the reaction CCCHCHCCHO* → CCCHCHCCO* + H* on Mo(111) | optB88-vdW//rev-vdW-DF2 (remark: the same calculation in rev-vdW-DF2 missed its lab check) | energy barrier for the surface reaction from the adsorbed initial state 0.47 eV